crystal	symmetry	theory	remark	alloy formation enthalpy from the Fm-3m parent compounds MnCo2Si and MnCo2Ge [meV per atom]
Co4GeMn2Si	P4/mmm	RPA@PBEsol	doubtful: it includes the strain energy of another functional's geometry	-5.881